Simulation summary

When the reaction Ti(NMe2)4 → Ti(NMe2)3* + NMe2* (dissociative adsorption) on bare Ag(111) (1.15 nm² cell) is calculated with r2SCAN+rVV10, the Bader charge of the reacting Ag atom at the transition state is -0.06 e, the Bader charge of the reacting Ti atom at the transition state is 1.93 e and the Bader charge of the reacting N atom at the transition state is -1.08 e.
We ran r2SCAN with half a core hole on an O atom (neighbours Zn at 1.95 Å (which has 4 O), Zn at 2.03 Å (4 O), Zn at 2.16 Å (4 O), In at 2.25 Å (6 O)) in amorphous In-Zn mixed oxide with a molar In-to-Zn ratio of 1:5 (quenched, defect-free, sample ID 3, 1 eV broadening applied, energy calibrant: measured ZnO peak) (remark: not checked against measurements; a learned potential made the glass) and found that its O K-edge XANES peak height (absolute cross section, peak 1 of 3) is 1.05 Mb, its maximum cross-section σ_max of O K-edge absorption peak 2 of 3 is 1.21 Mb and its peak absorption cross section σ_peak at the oxygen K edge (3rd peak out of 3) is 0.52 Mb.
When SiH2I2* dissociation into SiHI2* and H* on the Si-terminated (112) surface of tetragonal WSi2 with 5.6 preadsorbed I atoms per nm² (periodic surface cell of 1.24 square nanometres) is calculated with r2SCAN+rVV10//rev-vdW-DF2 (remark: the same calculation in rev-vdW-DF2 missed its lab check on clean surfaces' barriers; the layer has a lower arrangement that the search missed; the barrier may be too high, as the path starts above the reactants' lowest state; the surface itself rearranges; the layer rearranges into a higher form than its reference, and a lower one may exist; may include a further rebuilding of the surface; a lower path, on which other bonds change too, may exist), the ETS − E(gas-phase reactant) is 1.96 eV.
When a surface O atom (bonded to Ti, and to Ti of the adsorbate; 0.1 Å below the adsorbate-free surface's top heavy atom) beside the adsorbed product of the step O-TiI3* + H2O → O-TiI2(OH)* + HI (earlier: TiI4 binds at O-H and loses I as HI) on OH-terminated anatase TiO2(001) (4.7 terminal OH nm⁻²) (areal coverage of 0.78 per square nanometer) is calculated with r2SCAN ΔSCF on r2SCAN+rVV10 geometries (remark: its lab check passed, but had no case like this; the real surface's full reconstruction is left out; the product may have lower forms), the BE(O 1s) relative to E_vac of the surface prior to adsorption (single-line experimental calibration) is 535.97 eV, the XPS chemical shift of O 1s from the substrate component is 0.32 eV, the O 1s core-level shift excluding final-state screening, relative to the same line of the substrate is 0.14 eV and the final-state term of ΔEB(O 1s) relative to the substrate peak is 0.18 eV.
When Sn_{La} in hexagonal La2O3 (charge 0, spin 1/2, about C3v symmetry, nucleus: La with 7 O at 2.35 to 2.78 Å, 6.43 Å from the atom with the most spin) is calculated with PBEsol on HSE06 geometries (remark: this charge is never the stable one), the Voronoi spin population of the atom is 0.001 electrons.
When (K,Nb)-substituted perovskite CaTiO3 with 1 K_Ca and 1 Nb_Ti in a 8-f.u. cell (1 SQS cell, unstressed, sp. gr. P1, apc ≤ bpc ≤ cpc, monodomain, 0 K, const. strain) is calculated with r2SCAN+rVV10 with PBEsol's Born charges and ε∞ (remark: this method missed its lab check; the perovskite cell's tilts and polarity may come from its cation order; the cell is polar, so this may be a frozen ferroelectric's response; r2SCAN+rVV10 overestimates undoped CaTiO3's permittivity), the εr along a between E = −1 and +1 MV/cm is 174, the induced polarization P_ind (1 MV/cm, E ∥ a, stiffer sense) is 11.51 μC cm⁻², the energy stored per unit volume at 1 MV/cm along a, in the less easily polarised sense is 4.86 J/cm³, the field-induced polarization along a at 1 MV/cm (softer sense) is 19.08 μC cm⁻² and the energy stored per unit volume at 1 MV/cm along a, in the more easily polarised sense is 7.35 J/cm³.
When interstitial N in zinc-blende GaAs (space group F-43m) (net spin 1 μB at charge 0 and 0 μB at charge -1) is calculated with HSE06, the mass-weighted atomic displacement between the relaxed 0 and -1 charge states is 5.63 amu^½ Å and the largest atomic displacement between the 0 and -1 charge states is 0.56 Å.
We ran r2SCAN+rVV10 on the ligand transfer F* + SiBr4 → Br* + SiFBr3, which hands Br to a top Ga atom (originally bonded to 3 F and 2 O) on β-Ga2O3(010) slab with a fluorinated surface holding 11.6 F per nm² (in-plane supercell area: 1.37 nm2) (remark: this method missed its lab check on barriers; a more strongly bound state lies off this path; the saddle covers only part of the step; the surface is metastable, as it has a lower form) and found that its effective activation energy Ea,eff (largest uphill climb from any state to a later one, desorption included) is 0.70 eV.
When a N3≡Ga• dangling bond near the SiO2/GaN polar-face interfaces (0.7 Å into the GaN from interface 1, the Ga face, (0001), of GaN against SiO2, total charge 0, reaction: Ga• + NH3 → Ga-NH2 + H) is calculated with r2SCAN+rVV10 (remark: one path at one site in one model; the released atom ends up bonded, not free; only one step of a longer route, starting from an intermediate; not checked against measurements), the activation energy of the forward reaction is 1.40 eV, the reverse activation energy is 0.32 eV and the reaction energy, ΔE is 1.08 eV.
When a regular Ge-Ge bond near the nitrided GeO2/Ge(001) interface (0.1 Å into the amorphous GeO2 from interface 2, at a site bonded to 3 Ge + 1 O, Fermi level at the VBM of Ge) is calculated with HISS (remark: one site in one model; not converged with the cell's size; not checked against measurements), the E_form in charge state q = -1, referenced to the as-built neutral configuration is 2.58 eV.
When a bilayer of GaSe-type Ga2SSe (S-Ga-Ga-Se from the bottom) on SnS2 in AbC BaaB stacking (stacking notation starts at the bottom, capitals mark anions, common in-plane lattice imposed on the layers) is calculated with optB86b-vdW (remark: not checked against measurements), the computed Eg is 0.81 eV.
When the recoil ejection of W from the surface of initially bare W(110), then modified (added Cl: 7.1 per nm²) (kick along the outward normal to the W atom, which has 10 W-W and 2 W-Cl bonds to the surface and lies 1.93 Å below the highest atom, 0.85 nm² cell at 0 K) is calculated with RPBE on r2SCAN geometries (remark: the same calculation in r2SCAN missed its lab check on differences between elements' cohesive energies; the free atom's calculated spin isn't the real one's), the ΔE for removal of neutral W to infinity (all atoms frozen) is 8.55 eV.
When TaF5* → TaF4* + F* on H-precovered, Si-terminated TaSi2(10-12) (13.8 H/nm²) (periodic surface cell of 1.53 square nanometres) is calculated with optB88-vdW//rev-vdW-DF2 (remark: the same calculation in rev-vdW-DF2 missed its lab check on clean surfaces' barriers; the layer rearranges into a higher form than its reference, and a lower one may exist), the intrinsic activation energy of the surface step, from the adsorbed reactant is 0.88 eV and the ETS − E(gas-phase reactant) is 0.16 eV.
We ran PBEsol on Na-doped wurtzite ZnO with 8.33% cation substitution and compensating O vacancies on 4.17% of O sites (zero external stress, random alloy modelled by one Zn44Na4O46 SQS) (remark: the same calculation in r2SCAN+rVV10 missed its lab check; the gap is narrow, which makes responses unsure) and found that its basal-plane high-frequency permittivity ε∞,11, 3 ∥ c is 5.15 and its high-frequency dielectric constant parallel to the c axis is 5.22.
When Au_{Ti} in tetragonal SrTiO3 (charge -2, spin 1/2, about C1 symmetry, nucleus: Ti with 6 O at 1.82 to 2.07 Å, 3.9 Å from the atom with the most spin) is calculated with DD-PBE0 on HSE06 geometries (remark: this charge is never the stable one; some of the distortion may be the host's own), the Voronoi spin population of the atom is 0.030 electrons.
We ran r2SCAN on r2SCAN+rVV10 geometries on a C atom (bonded to 3 H and C; one of 2 alike) of intact adsorbed AlMe2(OiPr) on distorted, bare (100) slab of cubic TaN (areal coverage of 0.65 per square nanometer) (remark: the thin slab distorts; the surface is metastable, as it has a lower form; the hole is probably overscreened in this small cell) and found that its Q_Bader of C (final state, incl. core-hole charge) is -1.14 e and its gain in QTAIM electron population of the adsorbate due to the core hole (exaggerates the charge transfer) is 0.37.
We ran r2SCAN+rVV10 on the band of the symmetric C-H stretch of CH3 bonded to Ir (one mode per cell) at the reacting site after the step GaMe3 → GaMe2* + Me* on bare Ir(111) (1.0 nm² cell) (remark: not checked against measurements; the product may have lower forms) and found that its IR band intensity per simulation cell (electric field along the surface normal) is 3.5 km/mol.
When S trapped at a vacancy of Si in VSi2 (space group P6222) (S next to 5 V and 7 Si) is calculated with r2SCAN, the ħω_min of the three S normal modes (frozen host) is 33 meV, the intermediate ħω of the three localized S modes in a rigid host lattice is 34 meV and the highest vibrational mode energy ħω of S (host atoms fixed) is 38 meV.
We ran ωB97M-V//ωB97X-D3(BJ) on the protonolysis reaction VOCl3(g) + HI(g) → VOCl2I(g) + HCl(g) and found that its Eckart tunneling correction factor for the highest transition state at 100 °C is 1.3, its Eckart tunneling correction factor for the highest transition state at 200 °C is 1.2, its Eckart tunneling correction factor for the highest transition state at 300 °C is 1.1 and its Eckart tunneling correction factor for the highest transition state at 400 °C is 1.1.
We ran r2SCAN molecular dynamics on the recoil ejection of N from the surface of GaN (0001) bearing three F atoms for each four Ga atoms of the top layer (N sitting 2.34 Å below the top atom, 4-fold coordinated to substrate Ga, one run after a 11.44 eV kick straight out along the normal, lateral cell area 1.05 nm², 0 K) and found that its potential energy gained by the system at time 4.37 fs is 1.22 eV, its potential energy gained by the system at time 9.12 fs is 3.28 eV, its potential energy gained by the system at time 13.68 fs is 5.52 eV, its potential energy gained by the system at time 20.43 fs is 7.08 eV, its potential energy gained by the system at time 29.15 fs is 8.06 eV and its potential energy gained by the system at time 40.68 fs is 8.38 eV.
When one impact of a neutral 4 eV Xe atom on clean Pt(111) (polar angle of incidence 45°, impact parameters of 1.61 Å and 0.84 Å with respect to two first-layer Pt atoms, surface temperature 0 K, depth counted downward from the top host atom) is calculated with r2SCAN molecular dynamics (remark: one trajectory, not a mean), the slab kinetic energy at 1.3 fs is 0.00 eV, the slab kinetic energy at 27.2 fs is 0.00 eV, the slab kinetic energy at 53.7 fs is 0.00 eV, the slab kinetic energy at 80.1 fs is 0.00 eV, the slab kinetic energy at 107.1 fs is 0.01 eV and the slab kinetic energy at 130.4 fs is 0.21 eV.
When Al dopant on the Hf site at the 180° (010) domain wall in orthorhombic Pca2_1 HfO2 (tetragonal pattern preserved, polar layers aligned, ε = -1% biaxial ⊥ polar axis, q = -1, site (0, 0, 0) in the non-polar parent cell, 53 Å² of wall per defect) is calculated with HSE06 on r2SCAN+rVV10 geometries (remark: not checked against measurements; the wall slides freely from some places; the wall is held partway through a step, so it depends on the defects' spacing; uncorrected for its images' field, which can attract the wall), the defect binding energy at the domain wall, where positive values favor binding is 0.272 eV.
We ran PBE0-D3(BJ)/SMD//B3LYP-D4 with 12 explicit outer waters on the reaction of [Pt(C2H4NO2)(H2O)2]⁺ with C2H4NO2⁻ in water yielding dissolved [Pt(C2H4NO2)2] plus 2 H2O (ligand, in any protonation state: glycinate) (remark: the same calculation in ωB97M-V/SMD missed its lab check; the method's mean absolute error on like measurements is 3.3 log units) and found that its log₁₀ K_bind (25 °C) is 15.0.
When MgZnO2 (Pmc21) with 12.5% of the Mg sites occupied by Si (2.6×10²¹ cm⁻³) (ordered alloy supercell, periodic charge-neutral doping, pristine r2SCAN lattice constants, SOC not included) is calculated with HSE06 on r2SCAN geometries (remark: not checked against measurements), the Fermi energy measured from the bottom of the conduction band for rigid filling of the undoped host bands with as many electrons is 2.234 eV and the electronic density of states at EF from the undoped band structure, rigidly filled with the same number of conduction electrons is 5e+21 per eV per cm³.
We ran r2SCAN+rVV10 on adsorbed RuO4 on an unsupported WS2 monolayer (molecular adsorption, coverage 0.72 nm⁻²) (remark: not checked against measurements) and found that its adsorption energy (negative if bound) is -0.40 eV.
We ran r2SCAN on CdS (space group #216) (tensile loading in the [100] direction, uniaxial stress state) and found that its relative change in volume ΔV/V0 under 1% tensile strain is 0.1 %, its relative change in volume ΔV/V0 under 2.5% tensile strain is 0.3 %, its relative change in volume ΔV/V0 under 5% tensile strain is 0.6 %, its relative change in volume ΔV/V0 under 7.5% tensile strain is 0.9 %, its relative change in volume ΔV/V0 under 10% tensile strain is 1.2 % and its relative change in volume ΔV/V0 under 12.5% tensile strain is 1.6 %.
We ran r2SCAN+rVV10 on rearranged bare C54-TiSi2(001) carrying 15.3 adsorbed N per nm² (in-plane supercell area: 1.57 nm2) (remark: a rebuilt layer, which a real surface needn't reach; from a provisional projection) and found that its ⟨ICOHP⟩_N–Ti for added N bonded to 2 Si and 1 Ti is -4.01 eV, its average N–Ti bond order (ICOBI) for added N coordinated to 2 Si and 1 Ti is 0.73, its mean N-Si ICOHP for added N bonded to 2 Si and 1 Ti is -8.57 eV and its mean N–Si ICOBI bond order of added N atoms bonded to 2 Si and 1 Ti is 0.84.
When interstitial B in amorphous W2C (relaxed from the largest voids, site-averaged) is calculated with PBEsol on r2SCAN geometries (remark: not checked against measurements; a learned potential made the glass; the glass settled further at some sites), the incorporation energy with respect to bulk B is -0.39 eV.
We ran RPBE//r2SCAN+rVV10 on the reaction O-H* + GeF4 → O-GeF3* + HF (first ligand exchange) on α-cristobalite SiO2(101) slab with 4.9 single Si–OH groups per square nanometer of surface (computational cell spanning 1.63 nm^2) (remark: r2SCAN+rVV10 missed its lab check on barriers; the saddle covers only part of the step) and found that its forward barrier from the adsorbed state is 0.51 eV, its E(TS) − E(separated reactants) is 0.80 eV and its maximum rise in energy from any state to a later one on the full reaction and desorption profile is 0.80 eV.
We ran DD-r2SCAN on Au_{Ga} in CuAu-type In0.5Ga0.5As (spin state with total moment 0 μB for defect charge 0 and 1 μB for defect charge -1) (remark: the spin is unsure) and found that its mass-weighted atomic displacement between the relaxed 0 and -1 charge states is 1.97 amu^½ Å and its largest atomic displacement between the 0 and -1 charge states is 0.06 Å.
When monoclinic CoGe is calculated with r2SCAN (remark: not checked against measurements), the ballistic conductance per unit area across the (001) plane is 0.433 ×10¹⁵ S/m², the ballistic conductance per unit area across the (100) plane is 0.337 ×10¹⁵ S/m², the ballistic conductance per unit area across the (010) plane is 0.944 ×10¹⁵ S/m², the ballistic conductance per unit area across the (110) plane is 0.904 ×10¹⁵ S/m², the ballistic conductance per unit area across the (101) plane is 0.420 ×10¹⁵ S/m² and the ballistic conductance per unit area across the (011) plane is 0.833 ×10¹⁵ S/m².
When Rh_{Sn} in rutile SnO2 (space group #136) (charge 0, spin 1/2, about D2h symmetry, nucleus: Rh with 6 O at 1.97 to 2.01 Å, part of the defect and with the most spin) is calculated with PBEsol on HSE06 geometries (remark: transition-metal guests' couplings missed their lab check; the orbital term is left out, and may be large), the ¹⁰³Rh isotropic hyperfine parameter a is 24.4 MHz and the anisotropic ¹⁰³Rh hyperfine constant b (A∥ = a + 2b) is 20.7 MHz.